V substituting for Mo (site 3 of 5) in W3Mo5 (space group Pmm2) (1 in 20) was studied in SOGGA (remark: doubtful: it includes the strain energy of another functional's geometry), where its energy of substitution equals -0.45 eV. Within HSE06, a sodium substitutional on aluminum in L12 Pt3Al (substitution level 1/8) is found to have an energy of substitution of 2.94 eV. A niobium substitutional on tantalum in TaWS4 (space group Pmmn) (substitution level 1/4) was studied in HSE06+D3(BJ) (remark: doubtful: it includes the strain energy of another functional's geometry), where its energy of substitution equals 0.04 eV. Within optB88-vdW, a lanthanum substitutional on strontium (site 2 of 2) in Sr2ZnAl3 (space group Cm) (substitution level 1/8) (remark: doubtful: it includes the strain energy of another functional's geometry) is found to have an energy of substitution of -0.48 eV. A copper substitutional on palladium (site 2 of 3) in YSc4Pd5 (space group P4/mmm) (substitution level 1/20) was studied in r²SCAN, where its energy of substitution equals 1.24 eV. Within r²SCAN, an aluminum substitutional on cobalt in Ta2Co (space group I4/mcm) (substitution level 1/8) is found to have an energy of substitution of 0.42 eV. Cl substituting for S (next to 1 Ag and 3 Ni) in Ni6AgS8 (space group R-3) (1 in 16) was studied in SOGGA (remark: doubtful: it includes the strain energy of another functional's geometry), where its energy of substitution equals 0.13 eV. Within LDA, a zinc substitutional on indium (site 3 of 3) in In3Ga5P2As6 (space group P1) (substitution level 1/6) (remark: doubtful: it includes the strain energy of another functional's geometry) is found to have an energy of substitution of 0.23 eV.